DFT results

In₄GaN₅ (space group #166) / PET-MAD-S 1.6 (machine-learned potential) / stiffness matrix element C44: 95.93 GPa / VRH Poisson's ratio: 0.301 / polycrystalline P-wave velocity: 6.158 km/s / vt (polycrystal): 3.287 km/s / ΘD (elastic): 478.2 K